DFT results

Ba3MgY3Se8 (R-3m, #166), substitutional Te impurity at the Se site (6-fold site), 1 in 16 / r2SCAN+SOC (remark: doubtful: it includes the strain energy of another functional's geometry) / substitution energy E_sub 1.20 eV
Bi3Se4 (R-3m), Sn substituting for Bi (site 2 of 2), 1 in 12 / rVV10 / substitution energy E_sub -0.60 eV
NaGaO2 (I-42d), Li substituting for Na, 1 in 8 / PET-OMAD-S (machine-learned potential) / substitution energy E_sub -0.26 eV
Y2Ni4ZnAs3 (C222, #21), substitutional Cu impurity at the Ni site (site 2 of 3), 1 in 12 / r²SCAN / substitution energy E_sub 0.36 eV
famatinite-type Cu3SbSe4, substitutional Pd impurity at the Sb site, 1 in 4 / HSE / substitution energy E_sub 1.41 eV
Ba2ZrTiO6 (Fm-3m, #225), substitutional La impurity at the Zr site, 1 in 4 / GGA-PBEsol / substitution energy E_sub 4.29 eV
SnS2 (I41/amd, #141), substitutional C impurity at the S site, 1 in 16 / LDA (remark: doubtful: it includes the strain energy of another functional's geometry) / substitution energy E_sub 5.53 eV
ScTlGeBr6 (P312, #149), substitutional In impurity at the Tl site, 1 in 6 / r²SCAN / substitution energy E_sub 0.53 eV